Simulation summary

Q: What does r2SCAN+rVV10 give for ScMgBi<sub>2</sub> (P-3m1)?
A: The formation energy is -0.49 eV per atom.